Computed values

formula  symmetry  system  method  remark  result
amorphous SiO2 with 4.1×10¹⁴ OH/cm²  -  reaction O-H* + Mo(NtBu)2(NMe2)2 → O-Mo(NtBu)2(NMe2)* + HNMe2 (Mo(NtBu)2(NMe2)2 = bis(tert-butylimido)bis(dimethylamido)molybdenum) at a full inhibitor layer of butylphosphonic acid (bound by BuPO3H2 + OH* → PC4H10O3* + H2O; 3.4 per nm²), 1.45 nm² supercell, gas pressure 10 Pa  transition-state theory on optB88-vdW//r²SCAN+rVV10  not checked against measurements; from a constrained structure, not a true saddle; one patch of a glass that a learned potential made; the slab has a lower form; with estimated vibrations  log k (base 10, k in s⁻¹) for the surface reaction from the adsorbed state at 250 °C -40.7
InGaZnO4 in a low-density amorphous state at 5.53 g/cm³  -  Ga atom (bonded to 4 O; 3.02 Å from the defect) at interstitial H (charge +1; as a hydroxyl; nearest metals In at 2.5 Å, Zn at 2.6 Å, In at 2.6 Å, Zn at 2.7 Å and Ga at 2.9 Å)  HSE06 on r²SCAN geometries  such values missed their lab check; a learned potential made the glass; includes a lasting rearrangement of the glass  NQCC C_Q for Ga-71 20.2 MHz
the gas-phase reaction Zn(OiPr)2 → Zn(OiPr) + OiPr  -  -  a collision-limit estimate on r²SCAN-D4//PBE0-D3(BJ)  not checked against measurements  log10 of the upper-bound first-order rate constant (s⁻¹) in the high-pressure limit at 200 °C -17.6; log10 of the upper-bound first-order rate constant (s⁻¹) in the high-pressure limit at 300 °C -11.1; log10 of the upper-bound first-order rate constant (s⁻¹) in the high-pressure limit at 400 °C -6.5
electron-impact fragmentation of CdCl2 gas into the cation CdCl⁺ and the atomic anion Cl⁻  -  -  B2GP-PLYP-D3(BJ)//ωB97X-D3(BJ)  not checked against measurements  thermochemical threshold at 0 K 8.96 eV
initially clean a-HfO2 after O → 2 Br exchange at 5.0 O sites per nm²  -  1.20 nm^2 surface supercell  r²SCAN+rVV10  a rebuilt layer, which a real surface needn't reach; one patch of a glass that a learned potential made  VBM of the upper half of the slab vs. vacuum -7.34 eV; conduction band edge of the slab's upper half on the absolute (vacuum) scale -4.16 eV
Ir/Ir(110), single adatom  -  -  transition-state theory on r²SCAN+rVV10 with PBEsol's prefactor  this method missed its lab check on barriers; the program warned about an electronic state; the slab's magnetism may be an artefact  site-to-site jump frequency per path along the easiest direction at 25 °C 1.1e-06 s⁻¹; site-to-site jump frequency per path along the easiest direction at 100 °C 0.0046 s⁻¹; site-to-site jump frequency per path along the easiest direction at 250 °C 59 s⁻¹; site-to-site jump frequency per path along the easiest direction at 400 °C 11000 s⁻¹
bare Ru(0001)  -  Cl atom (bonded to 3 Ru of the surface) of the adsorbed product of the step HfCl4 → HfCl3* + Cl*, coverage 0.99 per nm²  r²SCAN ΔSCF on r²SCAN+rVV10 geometries  its lab check passed, but had no case like this; the product may have lower forms  binding energy E_b of the chlorine 2p3/2 level with respect to the Fermi energy after calibration to one experimental line 198.85 eV
MoO2Cl2 adsorbed on bare TiN(100)  -  coverage 0.86 per nm², intact  rev-vdW-DF2  the same calculation in r2SCAN+rVV10 missed its lab check  E_ads (negative for stable adsorption) -4.16 eV
amorphous In-Zn-O with In:Zn = 5:1  -  In atom (bonded to 5 O at 2.10 to 2.20 Å), pristine, quenched model 2  HSE06 on r²SCAN geometries  such values missed their lab check, which had only other elements; a learned potential made the glass  ¹¹⁵In quadrupolar coupling constant C_Q 245 MHz
bare Cu(100) surface  -  ordered monolayer of the thiol C11H24S (R-SH → RS* + ½ H2, R = undecyl), 5.26 molecules/nm², 2 per cell  rev-vdW-DF2  without the metal adatoms that real thiolates bind  tail gauche bond count 0 per cell; average number of bonds formed with the substrate 3.5 per molecule; average adsorbate–substrate bond length d(S–Cu) 2.38 Å
m-Hf0.5Zr0.5O2 (010) slab in vacuum (P21/c, 6 cation layers)  -  alternately stacked Hf and Zr planes, NH replacing O at a coverage of 1 per 27 Å² cell on each face  r²SCAN+rVV10  the same calculation in HSE06 missed its lab check; sensitive to the arrangement of H; the k-mesh can miss a band edge  ionization energy from the bulk VBM averaged over both surfaces 7.04 eV
Ta(N(CH3)2)4(NH3) adsorbed on N-terminated ε-TaN(10-11)  -  -  RPBE//rev-vdW-DF2  the same calculation in rev-vdW-DF2 missed its lab check; some starts fell apart, so it may be short-lived  formation energy (reference phases: Ta(s), CH4(g), NH3(g), H2(g)) 8.85 eV
As_Ta in TaSi2(10-12) (Si-terminated, site depth 3.3 Å)  -  -  r²SCAN+rVV10 on rescaled rev-vdW-DF2 geometries  the same calculation in rev-vdW-DF2 missed its lab check on pure metals; metastable, as a structure with a displaced host atom lies lower; reference state: metastable, as a structure with a displaced host atom lies lower  segregation energy E_seg with respect to the same type of site at a depth of 4.2 Å (negative if this site is favoured) -0.33 eV
hydroxylated monoclinic ZrO2(-111), with 4.5 bridging OH per nm²  -  reaction [C4H10O3P]H* + Ru(EtCp)2 → [C4H10O3P]Ru(EtCp)* + EtCpH (Ru(EtCp)2 = bis(ethylcyclopentadienyl)ruthenium) at a full inhibitor layer of butylphosphonic acid (bound by BuPO3H2 + OH* → PC4H10O3* + H2O; 4.5 per nm²), less one molecule per cell,, 1.33 nm² cell  HSE06-D3(BJ)//r²SCAN+rVV10  not checked against measurements; from a constrained structure, not a true saddle; the reference layer relaxed to a lower form  transition-state energy referenced to the reactants at infinite separation 2.27 eV; energy barrier with respect to the adsorbed state 3.24 eV
silicon (space group Fd-3m) with a substitutional bismuth concentration of 1.5×10²¹ atoms/cm³ (3.12 at.%)  -  without spin-orbit coupling, periodic arrangement of neutral dopant atoms, undoped bulk r2SCAN cell dimensions  HSE06 on r²SCAN geometries  not checked against measurements  ΔE_VBM (doped minus undoped, host cores aligned) -0.043 eV; unfolded weight at the valence band edge E_v 97 %; Bi character of the VBM 6.8 %; CBM energy of the doped crystal relative to the pristine CBM, after alignment at the host cores -0.211 eV; band-unfolding weight of the CBM state 84 %; projection of the CBM state onto Bi 11 %
reaction 1/2 [RhCl(PF3)2]2(g) + 1/2 Zn(C2H5)2(g) → Rh(s) + 1/2 ZnCl2(g) + 2 PF3(g) + 1/2 C2H4(g) + 1/2 C2H6(g)  -  -  CCSD(T) with measured sublimation enthalpies  -  ΔH(298 K) of reaction 0.18 eV
clean TiN(100) vs. amorphous Si3N4 (4.3 NH2/nm², 4.3 NH/nm²)  -  initial uptake of bis(cyclopentadienyl)ruthenium after the inhibitor 3-hexyne (100 Pa; a layer with a one-molecule gap in each cell wherever it stays), under 10 Pa of precursor  transition-state theory on r²SCAN+rVV10 (no better than guessing on published processes)  this method missed its lab check on sticking probabilities; first steps on ideal surfaces, not a film's selectivity; one patch of a glass that a learned potential made; the limits are for a further step that takes 1 s or no time; the slab has a lower form; this approach missed its lab check on selectivity; uptake on TiN(100) is rough  lower-bound log₁₀ uptake-rate ratio, TiN(100)/Si3N4, at 150 °C 13.0; lower-bound log₁₀ uptake-rate ratio, TiN(100)/Si3N4, at 250 °C 10.7; lower-bound log₁₀ uptake-rate ratio, TiN(100)/Si3N4, at 350 °C 9.2; upper limit of the common logarithm of the ratio of the uptake rate on the (100) surface of TiN to that on Si3N4 at 150 °C 16.8; upper limit of the common logarithm of the ratio of the uptake rate on the (100) surface of TiN to that on Si3N4 at 250 °C 13.8; upper limit of the common logarithm of the ratio of the uptake rate on the (100) surface of TiN to that on Si3N4 at 350 °C 11.7
MoOBr2* → MoOBr* + Br* on the Si-terminated tetragonal MoSi2(112) surface  -  -  r²SCAN+rVV10//rev-vdW-DF2  the same calculation in rev-vdW-DF2 missed its lab check; no saddle, as the path falls straight to the products  energy barrier of the proposed pathway from the adsorbed reactant 0.04 eV
amorphous Ga2O3  -  Ga atom (bonded to 5 O; 2.92 Å from the defect) at interstitial H (charge +1; as a hydroxyl; nearest metals Ga at 2.3 Å, Ga at 2.6 Å, Ga at 2.7 Å, Ga at 2.8 Å and Ga at 2.9 Å)  DFT-r2SCAN  not checked against measurements; a learned potential made the glass; includes a lasting rearrangement of the glass; without the cell's charged background, about 0.2 eV higher per unit of positive charge; with the core hole its sign may differ  ΔE_B(Ga 1s, initial state) with respect to the pristine-film Ga average 0.35 eV; initial-state Ga 1s core-level binding energy shift relative to the same atom in the defect-free structure 0.04 eV
CH3C adlayer on the Al-terminated θ-CuAl2(001) surface  -  cell cross-section 1.46 nm^2  r²SCAN+rVV10//rev-vdW-DF2  not checked against measurements; the surface itself rearranges; lies above a mixture of thinner and denser layers in rev-vdW-DF2  integral formation energy per adsorbate at 4.1 nm⁻², CH4(g)/H2(g) references 1.63 eV; integral formation energy per adsorbate at 6.2 nm⁻², CH4(g)/H2(g) references 1.77 eV
silicon (100) surface, 2×1 dimer reconstruction, with one hydrogen atom on each dimer atom  -  reaction Mo(CO)6 → Mo(CO)5* + CO, 1.18 nm² supercell, gas pressure 10 Pa  transition-state theory on rev-vdW-DF2//r²SCAN+rVV10  this method missed its lab check on sticking probabilities  activation energy for reaction out of the adsorbed state from the Arrhenius equation at 250 °C 1.40 eV; log k (base 10, k in s⁻¹) for the surface reaction from the adsorbed state at 250 °C 0.1; common logarithm of the rate coefficient for the reverse process (per second) at 250 °C 5.1; log10 of the reaction probability per surface collision at 250 °C -14.1
Zr6CuBi2  P-62m  r2SCAN structure  r²SCAN + Boltzmann transport with a constant mean free path  not checked against measurements  orbital contribution to the transverse MR ratio (3-axis avg., B·λ = 100 T·nm) 0.87 %; orbital contribution to the transverse MR ratio (3-axis avg., B·λ = 1000 T·nm) 30 %; relative resistivity change from orbital motion in a longitudinal magnetic field, averaged over three axes at Bℓ = 100 T nm 0.42 %; relative resistivity change from orbital motion in a longitudinal magnetic field, averaged over three axes at Bℓ = 1000 T nm 15 %
amorphous Si44N62H26 (a model of SiN:H at 20 at.% H concentration)  -  one NO molecule  transition-state theory on PBE0-D3(BJ) on r²SCAN+rVV10 geometries  not checked against measurements; the glass is a bond-switching model; the search can miss sites where the gas takes an electron or reacts; for the intact gas, which may also react with the glass; uncertain by an order of magnitude or more; a real film may be far more permeable; in some cells the gas is partly an ion, which semilocal DFT favours, or the gas reacts beyond the saddle, or some of the gas's spin passes to the glass  median log10 gas permeability over 5 cells (mol·m⁻¹·s⁻¹·Pa⁻¹, dilute limit, 25 °C) -50.5; median log10 gas permeability over 5 cells (mol·m⁻¹·s⁻¹·Pa⁻¹, dilute limit, 200 °C) -37.8; median log10 gas permeability over 5 cells (mol·m⁻¹·s⁻¹·Pa⁻¹, dilute limit, 400 °C) -31.3
interstitial Pd in amorphous W2N  -  relaxed from the largest voids, site-averaged  DFT-r2SCAN  not checked against measurements; a learned potential made the glass  E_sol (ref. bulk Pd) 0.36 eV
amorphous In-Ga-Zn-O (In:Ga:Zn = 3:1:2)  -  In atom (bonded to 5 O at 2.08 to 2.27 Å), pristine, quenched model 7  r²SCAN with semicore states  such values missed their lab check, which had only other elements; a learned potential made the glass  ¹¹⁵In quadrupolar coupling constant C_Q -228 MHz
Mo(110), with half a layer of O in threefold hollows (2×1)  -  one impact of a neutral 25 eV Ar atom, incident along the normal, aimed at a point 0.1 Å from the highest Mo atom, on a line that passes 1.77 Å from O 1.1 Å above the top and 1.78 Å from O 1.1 Å above the top, slab at 0 K, depths below the host's highest atom, negative above it  r²SCAN molecular dynamics  one trajectory, not a mean  distance between the projectile and the closest atom at time 1.2 fs 3.55 Å; distance between the projectile and the closest atom at time 7.1 fs 3.00 Å; distance between the projectile and the closest atom at time 13 fs 2.51 Å; distance between the projectile and the closest atom at time 19.1 fs 2.15 Å; distance between the projectile and the closest atom at time 27.8 fs 1.60 Å; distance between the projectile and the closest atom at time 29.3 fs 1.58 Å
pair of bare Ru(0001) and, as its reference, amorphous HfO2 with 6.7 OH/nm²  -  initial uptake of tetrakis(tert-butoxo)hafnium after the inhibitor bis(dimethylamino)dimethylsilane (100 Pa; a full layer wherever it stays), under 10 Pa of precursor  transition-state theory on optB88-vdW//r²SCAN+rVV10 (no better than guessing on published processes)  r2SCAN+rVV10 missed its lab check on sticking probabilities; first steps on ideal surfaces, not a film's selectivity; one patch of a glass that a learned potential made; this approach missed its lab check on selectivity; uptake on HfO2 is rough; uptake on Ru(0001) may be too high  log10[uptake rate on Ru(0001) / uptake rate on HfO2] at 250 °C -7.6; log10[uptake rate on Ru(0001) / uptake rate on HfO2] at 350 °C -6.5
wet-chemical oxidation of the Ga-P bond in GaP (Ga(OH)2(H2O)-PH2 cluster) by aqueous H2O2 containing H3O⁺  -  stepwise oxidation mechanism, with 3 additional explicit waters, etchant as a preformed complex at 1 M  LC-ωPBE-D3(BJ)/SMD//B3LYP-D4  this method missed its lab check; the metal has fewer neighbors than in many solids, so may react far more easily than its film; the metal may hold too few waters; ωB97M-V's barriers on metals are below measured ones  maximum Gibbs energy rise from the reactants or any minimum to a later transition state at 25 °C 128.5 kJ/mol; log10 of the per-bond transition state theory rate in s⁻¹ at 25 °C with 1 M preformed etchant complex -9.7
gaseous GaMeF  -  name: fluoro(methyl)gallium  binary-encounter-Bethe (BEB) theory on Hartree-Fock orbitals with an ωB97M-V threshold  not checked against measurements  total EI cross section (10 eV) 0.182 Å²; total EI cross section (12 eV) 0.403 Å²; total EI cross section (15 eV) 0.834 Å²; total EI cross section (20 eV) 2.12 Å²; total EI cross section (30 eV) 4.11 Å²; total EI cross section (50 eV) 5.99 Å²
amorphous In-Ga-Zn-O (In:Ga:Zn = 1:1:4)  -  O atom (bonded to 1 Ga and 3 Zn at 1.81 to 2.05 Å), pristine, quenched model 2  DFT-r2SCAN  such values missed their lab check; a learned potential made the glass  ¹⁷O quadrupole coupling C_Q (eQV_zz/h) -1.75 MHz; EFG asymmetry parameter η 0.79
gas-phase reaction MoO2I2 + SiH4 → MoO2HI + SiH3I  -  -  transition-state theory on ωB97M(2)//PBE0-D3(BJ)  not checked against measurements  log10(k′/s⁻¹), with k′ the pseudo-first-order rate constant at 100 Pa co-reactant and 200 °C -10.3; log10(k′/s⁻¹), with k′ the pseudo-first-order rate constant at 100 Pa co-reactant and 300 °C -8.0; log10(k′/s⁻¹), with k′ the pseudo-first-order rate constant at 100 Pa co-reactant and 400 °C -6.3
the aqueous cleavage of the Si-O bond of Si(CH3)3-OSi(OH)3 (a cluster model of a silylated oxide or low-k film) by water (helped by HF)  -  3 further explicit waters, etchant at 1 mol/L, direct path with no adduct  ωB97M-V/SMD//B3LYP-D4  this method missed its lab check  contribution of the gas-phase electronic energy to Δ‡G at T = 25 °C 120.5 kJ/mol; contribution of implicit solvation to the free energy of activation at 25 °C -88.1 kJ/mol; zero-point component ΔE_ZPE of the Gibbs activation energy at 25 °C 14.1 kJ/mol; thermal enthalpy correction to ΔG‡ (excluding ZPE) at 25 °C -1.8 kJ/mol; −TΔS‡ at 25 °C 59.1 kJ/mol